Calculated properties

With vdW-DF-cx, we obtain for P2Te2S (R-3m) a reciprocal of the direction-averaged inverse hole effective mass of 0.259 m0.